LuFeNiH<sub>6</sub> (space group F-43m) by r2SCAN → mean atomic volume 7 Å³ per atom